Simulation summary

formula; case; functional; remark; result
amorphous In-Ga-Zn-O (In:Ga:Zn = 2:2:1); "O atom (bonded to 3 In and 1 Zn; 3.82 Å from the defect) at interstitial H (charge -1; as a hydroxyl; nearest metals Ga at 2.4 Å, Zn at 2.6 Å, Zn at 2.6 Å, In at 2.8 Å and Ga at 2.9 Å)"; r2SCAN; "such values missed their lab check; a learned potential made the glass; it may ionize in a larger cell; metals trap two of the electrons, and in HSE06 such forms are almost never as stable as charge +1"; "¹⁷O quadrupolar coupling constant C_Q 2.67 MHz; EFG asymmetry parameter η 0.77"
amorphous In-Ga-Zn-O (In:Ga:Zn = 1:2:1); O atom (bonded to 1 In and 2 Ga at 1.85 to 2.14 Å), pristine structure from quench run 1; r²SCAN with semicore states; "such values missed their lab check; a learned potential made the glass"; ¹⁷O quadrupolar coupling constant C_Q 6.17 MHz
amorphous In-Ga-Zn-O (In:Ga:Zn = 1:1:2); "O atom (bonded to 1 In, 1 Ga and 3 Zn; to 1 In, 1 Ga and 2 Zn without the defect; 3.93 Å from the defect) at an O vacancy (charge 0; the missing O was bonded to 1 In, 1 Ga and 2 Zn; nearest metals Zn at 1.6 Å, In at 1.9 Å, Zn at 2.3 Å, Ga at 2.5 Å and Zn at 3.2 Å)"; LAK on r²SCAN geometries; "such values missed their lab check; a learned potential made the glass; it may ionize in a larger cell; includes a lasting rearrangement of the glass"; ¹⁷O quadrupolar coupling constant C_Q -1.73 MHz
amorphous In-Ga-Zn-O (In:Ga:Zn = 1:3:2); O atom (bonded to 2 In and 1 Ga at 1.82 to 2.15 Å), pristine structure from quench run 7; r2SCAN; "such values missed their lab check; a learned potential made the glass"; "¹⁷O quadrupolar coupling constant C_Q 4.71 MHz; EFG asymmetry parameter η 0.64"
glassy InGaZnO4; "O atom (bonded to 1 In, 2 Ga and 1 Zn; 4.00 Å from the defect) at interstitial H (charge +1; as a hydroxyl; nearest metals Zn at 2.4 Å, Zn at 2.5 Å, Zn at 2.5 Å, In at 2.7 Å and Ga at 2.9 Å)"; LAK on r²SCAN geometries; "such values missed their lab check; a learned potential made the glass"; ¹⁷O quadrupolar coupling constant C_Q 3.11 MHz
amorphous In-Ga-Zn oxide (In:Ga:Zn = 2:1:1); "O atom (bonded to 1 In, 1 Ga and 1 Zn; 2.76 Å from the defect) at interstitial H (charge -1; as H on metal; nearest metals Ga at 1.8 Å, In at 2.0 Å, Zn at 2.5 Å, In at 3.1 Å and Ga at 3.2 Å)"; LAK on r²SCAN geometries; "such values missed their lab check; a learned potential made the glass; usually not the lowest form at this charge"; ¹⁷O quadrupolar coupling constant C_Q 3.82 MHz
amorphous In-Ga-Zn-O (In:Ga:Zn = 1:1:4); "O atom (bonded to 1 In and 3 Zn; 3.86 Å from the defect) at interstitial H (charge -1; as H on metal; nearest metals Zn at 1.7 Å, Zn at 1.8 Å, Zn at 2.4 Å, Zn at 2.6 Å and Zn at 2.6 Å)"; r2SCAN; "such values missed their lab check; a learned potential made the glass; usually not the lowest form at this charge"; "¹⁷O quadrupolar coupling constant C_Q -3.24 MHz; EFG asymmetry parameter η 0.84"
amorphous In-Ga-Zn-O (In:Ga:Zn = 10:1:1); "O atom (bonded to 3 In and 1 Ga; 3.49 Å from the defect) at interstitial H (charge +1; as a hydroxyl; nearest metals Zn at 2.2 Å, In at 2.6 Å, In at 2.7 Å, In at 2.8 Å and In at 2.9 Å)"; HSE06 on r²SCAN geometries; "such values missed their lab check; a learned potential made the glass"; ¹⁷O quadrupolar coupling constant C_Q -1.88 MHz
amorphous In2O3; "O atom (bonded to 4 In; 3.06 Å from the defect) at interstitial H (charge +1; as a hydroxyl; nearest metals In at 2.5 Å, In at 2.6 Å, In at 2.7 Å, In at 2.8 Å and In at 3.0 Å)"; r2SCAN; "such values missed their lab check; a learned potential made the glass"; "¹⁷O quadrupolar coupling constant C_Q 3.86 MHz; EFG asymmetry parameter η 0.22"
amorphous In-Ga-Zn-O (In:Ga:Zn = 4:2:3); "O atom (bonded to 3 In; 2.82 Å from the defect) at an O vacancy holding two H (charge 0; as two H on metals; the missing O was bonded to 3 In; nearest metals In at 1.9 Å, In at 2.2 Å, In at 2.3 Å, Zn at 2.9 Å and Zn at 3.2 Å)"; LAK on r²SCAN geometries; "such values missed their lab check; a learned potential made the glass; the sign means little, as η is near 1"; ¹⁷O quadrupolar coupling constant C_Q 4.67 MHz
amorphous In-Ga-Zn-O (In:Ga:Zn = 3:1:1); "O atom (bonded to 2 In and 1 Ga; 3.27 Å from the defect) at interstitial H (charge -1; as a hydroxyl; nearest metals Ga at 2.5 Å, In at 2.7 Å, In at 3.0 Å, In at 3.0 Å and In at 3.3 Å)"; HSE06 on r²SCAN geometries; "such values missed their lab check; a learned potential made the glass; it may ionize in a larger cell; metals trap two of the electrons, and in HSE06 such forms are almost never as stable as charge +1; includes a lasting rearrangement of the glass"; ¹⁷O quadrupolar coupling constant C_Q -3.45 MHz
amorphous In-Ga-Zn-O (In:Ga:Zn = 5:1:3); "O atom (bonded to 2 In and 2 Zn; 2.96 Å from the defect) at interstitial H (charge -1; as a hydroxyl; nearest metals Zn at 2.6 Å, In at 2.8 Å, In at 2.9 Å, In at 3.1 Å and In at 3.1 Å)"; LAK on r²SCAN geometries; "such values missed their lab check; a learned potential made the glass; metals trap two of the electrons, and in HSE06 such forms are almost never as stable as charge +1; includes a lasting rearrangement of the glass"; ¹⁷O quadrupolar coupling constant C_Q 2.40 MHz